orthorhombic perovskite scandium aluminate | r2SCAN+D3(BJ)-ATM | formation energy -3.62 eV/atom
ZnCd2Te3 [Cmc21] | PBEsol | formation energy -0.38 eV/atom
W6SeS3 [Amm2] | r2SCAN+rVV10 | formation energy -0.01 eV/atom
YWO4 [Cmmm, No. 65] | PBEsol | formation energy -2.66 eV/atom
TiGeO4 [I41/a] | RPA@r2SCAN | formation energy -2.43 eV/atom
Mo2IrPt5 [Amm2, No. 38] | r2SCAN | formation energy -0.24 eV/atom
HfTe4 [P4/mcc, No. 124] | PBEsol | formation energy -0.52 eV/atom
Ta3Pd [Cmmm, No. 65] | mBEEF (remark: doubtful: it includes the strain energy of another functional's geometry) | formation energy -0.17 eV/atom
CrRu5Si4 [P4/mmm, No. 123] | PBEsol (remark: not the ground state) | formation energy -0.55 eV/atom
PbCdBr2I2 [C2/m] | r2SCAN+D3(BJ) | formation energy -1.09 eV/atom
BaPt2As2 [I4/mmm, No. 139] | MACE-MPA-0 (machine-learned potential) | formation energy -0.77 eV/atom
AlHfNbO6 [P42nm, No. 102] | LDA (remark: doubtful: it includes the strain energy of another functional's geometry) | formation energy -3.40 eV/atom
MgTiIrGa [F-43m, No. 216] | GAM (remark: doubtful: it includes the strain energy of another functional's geometry) | formation energy -0.49 eV/atom
TiCu7Au2 [C2/m, No. 12] | PBEsol | formation energy -0.07 eV/atom
ordered BaInAs0.25P0.75 [Pm, No. 6] | rMS-RPBEl (remark: doubtful: it includes the strain energy of another functional's geometry) | formation energy -0.81 eV/atom
V2Ta3Nb2C7 [R3m, No. 160] | PET-OMAD-S (machine-learned potential) | formation energy -0.60 eV/atom
BaAu2GeS2Se2 [P21212] | SCAN (remark: doubtful: it includes the strain energy of another functional's geometry) | formation energy -0.83 eV/atom
ordered YAuSi0.5Ge0.5 [Cm, No. 8] | r2SCAN | formation energy -0.93 eV/atom
ordered Al0.75Ga0.25P0.75Sb0.25 [Amm2, No. 38] | PBEsol | formation energy -0.38 eV/atom
ordered BaCd0.5Zn0.5OS [P3m1, No. 156] | SevenNet-0+D3(BJ) (machine-learned potential) | formation energy -1.79 eV/atom
In6GaAs2Sb5 [R3m] | PET-OMAD-S (machine-learned potential) | formation energy -0.08 eV/atom
Ca2BN2F [Pnma, No. 62] | HSE06 | formation energy -1.93 eV/atom
SrTl2O2 [R-3m], sheet, 1 layer | rVV10 | formation energy -1.58 eV/atom
CaInF6 [Fm-3m, No. 225] | PET-MAD-S 1.6 (machine-learned potential) | formation energy -2.86 eV/atom
Sc6IrCo5 [Cmmm, No. 65] | BEEF-vdW (remark: doubtful: it includes the strain energy of another functional's geometry) | formation energy -0.49 eV/atom
Hg4TeSO8 [P2, No. 3] | r2SCAN+D3(BJ) | formation energy -0.88 eV/atom
Cu2RhTi2Al [I4/mmm] | rMS-RPBEl (remark: doubtful: it includes the strain energy of another functional's geometry) | formation energy -0.48 eV/atom
Hf2ZrS2Se4 [C2/m, No. 12] | MACE-MPA-0+D3(BJ) (machine-learned potential) | formation energy -1.48 eV/atom
ordered In0.75Ga0.25S [Cm, No. 8] | r2SCAN+D3(BJ) | formation energy -0.74 eV/atom
CaAuSb [P63mc, No. 186] | AM05 | formation energy -0.80 eV/atom
ordered V3As0.75P0.25 [Fm-3, No. 202] | r2SCAN | formation energy -0.57 eV/atom
ordered TiS0.5Te1.5 [Pm, No. 6], isolated sheet, 1-layer | rMS-RPBEl (remark: doubtful: it includes the strain energy of another functional's geometry) | formation energy -0.90 eV/atom